First-principles data

DFT-PBE gives the (0001) facet of SnO2 (P3121) (t_film = 6.3 Å) an ionization energy of 7.8 eV. Measurements on SnO2 (P42/mnm) find an ionisation energy of 8.6 eV.
HSE06@PBE predicts that the (100) surface of KMgAs (P4/nmm) (4.6 Å film) has an ionization energy of 3.1 eV.